Relaxed structures from a DFT study of interstitial O near the interface of SiO2 on the polar faces of 4H-SiC

They can include metastable forms and reference structures, such as a clean host or a free molecule. Learned potentials proposed many of the starting structures, and made any amorphous part.

A periodic cell (C182H16O127Si240, charge -1, net moment 1 μB), relaxed in HSE06:
565
Lattice="10.6704 11.089 0 -11.524 11.089 0 -0.8096 0.6209 25.9901" pbc="T T T"
C 4.053 4.65 0.504
C -7.941 7.639 0.648
C 3.153 7.656 0.633
C 3.615 15.739 0.56
C 0.958 5.314 0.731
C -4.954 6.866 0.727
C 6.139 6.878 0.712
C -2.832 9.04 0.716
C 8.249 9.08 0.704
C 2.309 10.602 0.709
C -3.572 12.148 0.75
C -6.596 12.732 0.659
C 0.524 16.409 0.743
C 1.879 2.399 0.775
C -1.097 3.072 0.815
C -4.06 3.922 0.828
C -1.914 6.091 0.829
C 0.176 8.313 0.813
C -5.801 9.826 0.793
C -8.79 10.576 0.77
C -0.681 11.224 0.783
C 10.412 11.23 0.783
C 7.51 12.167 0.772
C 1.455 13.5 0.789
C -1.525 14.157 0.804
C -4.504 14.992 0.793
C -2.359 17.183 0.801
C -0.26 19.402 0.814
C 5.331 9.793 0.851
C 4.483 12.845 1.112
Si 2.741 5.881 1.165
Si -7.903 14.004 1.238
Si 2.309 16.958 1.194
Si -6.23 8.095 1.346
Si 1.891 8.882 1.319
Si -4.07 10.337 1.279
Si 7.015 10.354 1.325
Si 4.038 11.079 1.258
Si 3.158 14.047 1.344
Si -5.798 16.236 1.299
Si 5.298 16.228 1.333
Si -3.689 18.445 1.34
Si 0.597 3.597 1.4
Si -2.36 4.348 1.422
Si -0.226 6.613 1.444
Si -3.253 7.335 1.365
Si 4.859 8.097 1.364
Si -1.119 9.522 1.383
Si -7.071 11.054 1.371
Si -10.075 11.77 1.392
Si 1.046 11.757 1.369
Si -4.935 13.277 1.366
Si 6.188 13.318 1.449
Si 0.165 14.683 1.402
Si -2.799 15.428 1.396
Si -0.672 17.695 1.443
Si 1.455 19.925 1.355
Si -1.562 20.615 1.38
Si -1.895 12.464 1.509
Si 9.189 12.477 1.523
C 2.743 5.858 3.126
C 2.308 16.949 3.148
C -3.23 7.332 3.248
C -6.229 8.084 3.23
C 4.864 8.075 3.244
C 1.899 8.829 3.227
C -4.071 10.324 3.2
C 7.029 10.334 3.231
C -7.07 11.047 3.249
C 4.026 11.035 3.247
C -4.938 13.253 3.25
C -7.909 14.001 3.168
C -5.806 16.214 3.202
C 5.291 16.214 3.229
C -3.659 18.429 3.232
C 1.467 19.91 3.242
C 0.614 3.623 3.277
C -2.362 4.376 3.293
C -0.224 6.589 3.298
C -1.105 9.536 3.268
C -10.061 11.772 3.271
C 1.037 11.773 3.265
C -1.93 12.491 3.345
C 6.187 13.268 3.324
C 3.157 14.026 3.256
C 0.177 14.716 3.282
C -2.8 15.463 3.27
C -0.663 17.678 3.297
C -1.536 20.629 3.266
C 9.171 12.495 3.358
Si 2.336 4.143 3.822
Si 4.437 6.353 3.832
Si 1.495 7.099 3.844
Si -4.513 8.584 3.843
Si 6.577 8.588 3.844
Si -6.221 14.49 3.847
Si 4.009 17.443 3.84
Si 0.207 1.91 3.931
Si -0.653 4.864 3.903
Si -3.666 5.608 3.873
Si -1.52 7.82 3.892
Si -7.5 9.319 3.871
Si 3.598 9.332 3.867
Si 0.617 10.044 3.877
Si -2.377 10.763 3.903
Si 8.717 10.769 3.918
Si -5.359 11.529 3.866
Si 5.717 11.53 3.877
Si -8.345 12.282 3.86
Si 2.759 12.266 3.864
Si -0.219 12.994 3.925
Si -3.232 13.736 3.894
Si 7.879 13.743 3.935
Si 4.87 14.49 3.883
Si 1.888 15.239 3.868
Si -1.093 15.948 3.898
Si -4.097 16.703 3.852
Si 1.057 18.178 3.859
Si -1.956 18.911 3.89
Si 0.181 21.13 3.884
C 2.34 4.137 5.736
C 4.447 6.35 5.736
C 1.49 7.086 5.746
C -4.514 8.576 5.743
C 6.583 8.576 5.744
C -6.217 14.48 5.747
C -4.09 16.698 5.747
C 4.017 17.444 5.744
C 0.199 1.909 5.805
C -0.656 4.863 5.781
C -3.661 5.607 5.763
C -1.518 7.818 5.776
C -7.497 9.315 5.766
C 3.6 9.311 5.771
C 0.616 10.041 5.778
C -2.38 10.765 5.784
C 8.72 10.767 5.796
C -5.36 11.515 5.758
C 5.736 11.517 5.775
C -8.344 12.272 5.763
C 2.75 12.271 5.776
C -0.232 12.998 5.803
C -3.234 13.733 5.775
C 7.876 13.736 5.806
C 4.879 14.484 5.777
C 1.899 15.235 5.768
C -1.091 15.951 5.778
C 1.057 18.176 5.755
C -1.948 18.909 5.774
C 0.188 21.13 5.78
Si 0.638 3.64 6.383
Si -2.37 4.375 6.387
Si 2.757 5.856 6.381
Si -0.217 6.592 6.37
Si -3.237 7.339 6.366
Si -6.219 8.077 6.375
Si 4.876 8.077 6.371
Si -9.196 8.809 6.391
Si 1.904 8.809 6.388
Si -1.089 9.543 6.398
Si -4.087 10.287 6.397
Si 7.007 10.289 6.401
Si -7.065 11.036 6.391
Si 4.029 11.034 6.396
Si -10.045 11.767 6.405
Si 1.051 11.767 6.406
Si -1.95 12.494 6.385
Si 9.152 12.494 6.4
Si -4.944 13.236 6.376
Si 6.155 13.235 6.39
Si -7.915 13.993 6.386
Si 3.175 13.99 6.398
Si 0.201 14.728 6.392
Si -2.805 15.462 6.373
Si -5.801 16.21 6.36
Si 5.296 16.211 6.375
Si 2.326 16.947 6.397
Si -0.651 17.679 6.373
Si -3.668 18.428 6.363
Si -1.519 20.631 6.403
C -0.214 6.591 8.248
C -3.238 7.342 8.242
C -5.8 16.208 8.244
C -0.642 17.678 8.25
C -3.665 18.428 8.239
C 0.643 3.636 8.261
C -2.367 4.368 8.263
C -5.375 5.122 8.256
C 2.756 5.85 8.28
C -6.214 8.072 8.271
C 4.884 8.071 8.268
C -9.192 8.804 8.283
C 1.903 8.805 8.282
C -1.089 9.544 8.284
C -4.086 10.288 8.289
C 7.012 10.286 8.294
C -7.065 11.028 8.288
C 4.031 11.028 8.295
C -10.046 11.766 8.295
C 1.047 11.767 8.298
C -1.952 12.487 8.259
C 9.151 12.486 8.269
C -4.946 13.222 8.26
C 6.152 13.222 8.272
C -7.913 13.982 8.285
C 3.181 13.982 8.297
C 0.211 14.724 8.269
C -2.797 15.454 8.252
C 2.328 16.941 8.292
C -1.514 20.63 8.287
Si -1.935 6.125 8.827
Si -4.536 14.953 8.834
Si 6.562 14.954 8.841
Si -2.364 17.21 8.824
Si -1.057 3.113 8.852
Si 1.051 5.355 8.909
Si -4.935 6.839 8.892
Si -7.91 7.573 8.921
Si 3.186 7.574 8.913
Si 0.196 8.309 8.899
Si -2.802 9.054 8.902
Si -5.79 9.791 8.922
Si 5.305 9.79 8.922
Si -8.766 10.529 8.914
Si 2.328 10.53 8.916
Si -11.762 11.271 8.91
Si -0.667 11.273 8.908
Si -3.652 12.014 8.915
Si 7.446 12.013 8.92
Si -6.643 12.748 8.937
Si 4.452 12.747 8.944
Si -9.615 13.497 8.922
Si 1.479 13.496 8.929
Si -1.488 14.2 8.852
Si -7.493 15.705 8.914
Si 3.603 15.704 8.924
Si 0.622 16.441 8.915
Si -5.363 17.927 8.886
Si -0.231 19.395 8.902
Si -3.23 20.141 8.903
C -1.043 3.096 10.71
C -1.935 6.125 10.674
C -1.473 14.183 10.712
C -4.542 14.938 10.684
C 6.556 14.939 10.69
C -2.362 17.211 10.672
C 1.052 5.346 10.817
C -4.931 6.833 10.787
C -7.904 7.57 10.825
C 3.193 7.57 10.818
C 0.192 8.298 10.788
C -2.803 9.048 10.796
C -5.788 9.785 10.825
C 5.309 9.786 10.826
C -8.769 10.525 10.802
C 2.325 10.527 10.803
C -11.764 11.276 10.8
C -0.671 11.277 10.8
C -3.647 12.014 10.825
C 7.453 12.013 10.829
C -9.616 13.501 10.827
C 1.479 13.501 10.835
C -7.486 15.701 10.82
C 3.61 15.7 10.83
C 0.624 16.433 10.824
C -5.358 17.921 10.782
C -0.232 19.385 10.791
C -3.228 20.135 10.796
C -6.644 12.741 10.865
C 4.452 12.742 10.872
Si -2.365 4.357 11.089
Si -2.793 15.445 11.09
Si -5.326 5.095 11.389
Si 2.764 5.846 11.448
Si -0.258 6.564 11.393
Si -3.215 7.302 11.386
Si -9.2 8.8 11.417
Si 1.895 8.801 11.411
Si -1.085 9.545 11.392
Si -4.077 10.282 11.437
Si 7.021 10.28 11.436
Si -10.05 11.766 11.402
Si 1.043 11.766 11.407
Si -4.919 13.255 11.447
Si 6.179 13.254 11.45
Si -5.753 16.184 11.383
Si -0.685 17.651 11.396
Si -3.642 18.389 11.383
Si -1.51 20.633 11.392
Si -1.509 1.427 11.453
Si 0.604 3.625 11.451
Si -6.195 8.061 11.463
Si 4.901 8.062 11.459
Si -7.075 10.999 11.475
Si 4.02 11 11.477
Si -1.939 12.516 11.454
Si -7.923 13.992 11.494
Si 3.172 13.991 11.502
Si 0.175 14.711 11.459
Si 2.337 16.934 11.458
C -2.357 4.336 12.812
C -2.785 15.425 12.813
C -5.278 5.077 13.268
C -0.285 6.529 13.291
C -3.195 7.266 13.279
C -9.217 8.793 13.29
C 1.876 8.793 13.282
C -1.082 9.555 13.26
C -4.076 10.277 13.325
C 7.023 10.276 13.323
C -10.043 11.764 13.257
C 1.048 11.764 13.264
C -5.706 16.168 13.261
C -0.711 17.617 13.295
C -3.622 18.355 13.277
C -1.506 20.644 13.26
C -1.511 1.45 13.43
C 0.566 3.625 13.401
C 2.785 5.857 13.352
C -6.174 8.048 13.402
C 4.921 8.053 13.4
C -7.075 10.975 13.396
C 4.019 10.978 13.398
C -1.942 12.538 13.432
C -4.903 13.264 13.379
C 6.197 13.262 13.38
C 0.136 14.712 13.412
C 2.358 16.945 13.364
C -7.94 14.008 13.455
C 3.155 14.007 13.464
Si -0.902 4.791 13.838
Si -3.457 5.433 13.787
Si -1.5 7.811 13.84
Si -1.332 15.879 13.842
Si -3.886 16.523 13.786
Si -1.927 18.9 13.837
Si -2.74 2.879 13.87
Si -6.539 6.291 13.924
Si 4.556 6.295 13.913
Si 1.421 7.07 13.886
Si -10.477 10.043 13.876
Si 0.617 10.041 13.875
Si -2.368 10.77 13.929
Si 8.731 10.771 13.925
Si -3.169 13.968 13.871
Si 0.995 18.158 13.895
Si 0.232 1.871 13.98
Si 2.248 4.193 14.031
Si -4.43 8.522 13.956
Si 6.666 8.523 13.954
Si -7.537 9.208 14.024
Si 3.553 9.212 14.019
Si -5.353 11.514 13.959
Si 5.744 11.512 13.955
Si -8.358 12.232 13.953
Si 2.733 12.231 13.961
Si -0.203 12.957 13.993
Si -6.175 14.501 13.953
Si 4.924 14.497 13.955
Si 1.819 15.281 14.045
C -2.374 4.405 15.128
C -2.807 15.495 15.129
H 1.258 7.141 15.332
H 0.834 18.231 15.343
O 4.794 6.152 15.54
O -1.554 7.935 15.47
O -10.424 10.21 15.52
O 0.667 10.201 15.52
O -1.978 19.025 15.467
O 0.453 1.659 15.637
O 1.995 4.469 15.647
O -6.295 6.145 15.553
O -4.102 8.552 15.586
O 7 8.554 15.584
O -7.755 8.911 15.637
O 3.31 8.934 15.631
O -2.361 10.501 15.559
O 8.74 10.504 15.555
O -5.462 11.519 15.575
O 5.642 11.504 15.57
O -8.559 12.104 15.583
O 2.522 12.105 15.59
O -6.012 14.712 15.582
O 5.095 14.703 15.584
O -0.001 12.732 15.653
O 1.563 15.558 15.663
Si -2.607 8.99 16.124
Si -3.028 20.082 16.119
H -2.391 4.446 16.212
Si -9.983 11.624 16.209
Si 1.099 11.615 16.215
H -2.825 15.535 16.213
Si -6.338 15.996 16.509
Si 4.763 15.981 16.517
H -0.659 1.803 16.984
Si 2.399 5.12 17.081
O 2.433 6.733 17.066
Si -7.991 8.213 17.095
Si 3.08 8.222 17.083
Si -5.301 11.819 17.138
Si 5.809 11.809 17.131
H -1.131 12.828 17.07
Si 1.98 16.197 17.101
O 2.029 17.812 17.089
O -4.069 12.842 17.312
O 7.042 12.834 17.297
O 3.459 15.629 17.398
O -7.644 15.654 17.395
O -5.251 16.353 17.642
O -4.828 5.234 17.662
O 4.56 8.136 17.708
O -2.347 8.919 17.691
O -6.631 12.534 17.739
O 4.476 12.525 17.719
O -2.757 20.014 17.684
O -1.033 1.575 17.845
O -6.536 8.151 17.777
O 6.081 10.374 17.846
O -9.859 11.473 17.808
O 1.217 11.456 17.813
O -5.029 10.386 17.854
O -1.505 12.611 17.932
O -8.967 9.083 18.039
O 2.1 9.069 18.051
O 1.507 4.574 18.312
Si 8.225 13.227 18.324
O 1.103 15.646 18.342
Si -2.914 13.218 18.376
O -2.378 3.758 18.484
O -2.808 14.84 18.498
Si -5.515 9.05 18.634
Si 5.582 9.016 18.58
O -2.161 6.449 18.702
O -2.558 17.538 18.696
Si -2.706 7.959 18.936
Si -9.591 10.289 18.911
Si 1.468 10.277 18.928
Si -3.122 19.044 18.92
O -4.734 19.121 19.006
O -4.314 8.058 19.053
Si 4.133 13.241 19.134
Si -6.966 13.292 19.135
Si -5.637 16.111 19.238
Si -5.221 4.974 19.254
O 2.573 13.637 19.265
O -8.524 13.687 19.259
O 5.06 14.509 19.423
O -6.035 14.559 19.403
Si -2.402 5.039 19.475
Si -2.817 16.132 19.475
Si 1.891 3.699 19.636
O 0.059 9.97 19.641
O -0.322 21.002 19.597
O 7.86 12.484 19.707
Si 1.47 14.741 19.654
H -6.684 17.009 19.716
H 4.398 16.957 19.731
O -3.349 12.514 19.765
O 4.803 9.454 19.901
O -6.246 9.541 19.972
O -3.876 5.177 20.129
O -8.585 10.649 20.148
O -4.292 16.3 20.118
O 0.541 2.985 20.167
O 2.491 10.606 20.155
O 4.543 12.145 20.237
O 0.102 14.052 20.172
O -2.04 8.548 20.266
O -6.564 12.239 20.28
O -2.471 19.648 20.254
O -1.308 4.813 20.632
Si 4.049 10.664 20.627
O -1.727 15.901 20.634
Si -7.038 10.752 20.663
Si -1.001 9.649 20.821
Si -1.372 20.703 20.784
O 2.437 4.648 20.857
O 2.031 15.655 20.896
Si 8.348 12.182 21.206
Si -0.498 3.567 21.278
O -1.86 10.935 21.295
Si -2.853 12.214 21.269
Si -0.937 14.638 21.282
O -2.135 22.036 21.265
O -1.524 2.413 21.714
O -1.989 13.511 21.717
O 1.042 6.668 21.763
O 0.689 17.7 21.806
O -0.6 20.02 22.03
O -0.234 8.98 22.078
O 4.586 10.515 22.148
O 7.019 11.855 22.063
Si 1.661 5.225 22.167
O -6.579 10.662 22.212
O -4.184 12.001 22.185
Si 1.252 16.23 22.204
O 0.428 4.183 22.473
O -0.022 15.246 22.485
Si 0.187 7.598 22.78
Si -0.192 18.654 22.768
Si 5.649 11.526 22.869
Si -5.473 11.511 23.062
O 4.789 12.871 23.102
O -1.149 6.764 23.212
O -1.538 17.849 23.211
O 2.554 5.458 23.49
O 2.145 16.402 23.538
O 1.96 12.72 23.555
O -6.309 12.637 23.835
Si 3.478 13.106 24.017
O -2.317 4.481 24.14
O 1.117 7.812 24.084
O -2.712 15.555 24.131
O 0.74 18.957 24.06
O 2.219 10.06 24.186
O -7.171 8.157 24.292
O -4.442 8.23 24.322
O 3.879 8.191 24.287
O 6.584 8.387 24.297
O -8.756 10.101 24.348
O 8.649 10.457 24.349
O -4.917 10.639 24.286
O 6.103 10.854 24.272
O -1.809 13.118 24.334
O -7.361 14.797 24.257
O -6.447 17.123 24.319
O -1.375 2.073 24.35
O -6.051 5.93 24.371
O -2.364 10.371 24.375
O -11.121 11.282 24.358
O 0.049 11.335 24.397
O -8.89 12.67 24.381
Si -1.531 5.881 24.501
O 3.681 14.615 24.508
Si -1.954 16.968 24.495
Si -7.828 16.274 24.61
Si 1.679 11.481 24.749
Si 3.258 16.141 24.694
Si 5.273 7.566 24.837
Si -8.66 8.551 24.789
Si 2.377 8.586 24.759
Si -3.77 9.665 24.85
Si 7.22 9.815 24.839
Si -7.436 13.295 24.763
Si -5.796 7.474 24.852
Si -9.613 11.329 24.918
Si -1.419 11.64 24.906
Si 9.607 11.672 24.911
Si -2.345 3.148 25.088
Si -2.745 14.212 25.072
O 3.38 12.029 25.211
O -0.128 5.645 25.319
O -0.551 16.774 25.324
O -2.546 6.787 25.386
O -4.111 13.259 25.367
O 6.966 13.277 25.38
O -3.004 17.868 25.353
H 0.982 3.029 25.671
H -0.659 8.896 25.709
H -6.637 10.452 25.69
H 0.601 14.147 25.681
H -5.282 15.598 25.69
H 5.822 15.575 25.727
H -1.092 19.975 25.71
H 4.531 10.393 25.752
